First-principles data

| formula | space group | system | method | remark | vacuum work function [eV] | experiment |
|---|---|---|---|---|---|---|
| Hf$_3$Se$_4$ | C2/m, no. 12 | (110) face, 13.7 Å film | r2SCAN+SOC | - | 4.14 | - |
| InTeS$_2$ | R$\bar{3}$m, no. 166 | (10$\bar{1}$0) face, 6.5 Å film | DFT (PBEsol) | - | 5.07 | - |
| MoNiP | Pnma | (010) surface, 10.9 Å film | vdW-DF2 | - | 4.95 | - |
| Mo$_2$AlC | R3m, no. 160 | (11$\bar{2}$0) face, 9.0 Å film | hybrid DFT (HSE06) | - | 3.87 | - |
| ZrAuCu | - | (100)-cut slab, about 8 Å thick | hybrid DFT (HSE06) | - | 3.85 | - |
| Ca$_4$Ag$_2$ZnGa | R$\bar{3}$m, no. 166 | (11$\bar{2}$0) face, 10.3 Å film | GAM | - | 2.94 | - |
| MoSSe | - | Cl-on-Se substitution (ClSe) in a sheet, 1 in 12 | DFT (PBEsol) | doubtful | 3.98 | - |
| Ba$_2$Cd | I4/mmm, no. 139 | (110) face, 11.9 Å film | DFT (LDA) | - | 2.69 | - |
| HfTeSe$_4$ | - | Y-on-Hf substitution (YHf) in a sheet, 25% Y | r2SCAN+D3(BJ) | - | 6.01 | - |
| HfPdAs | P-62m | (10-10) surface, 5.7 Å film | DFT (r2SCAN) | - | 3.90 | - |
| WRh$_3$ | P6$_3$/mmc, no. 194 | (10$\bar{1}$1) face, 15.9 Å film | DFT (PBEsol) | - | 4.69 | - |
| Ga-III | I4/mmm, no. 139 | (110) face, 14.0 Å film | hybrid DFT (HSE06) | - | 4.24 | Ga (Cmce): work function = 4.26 eV |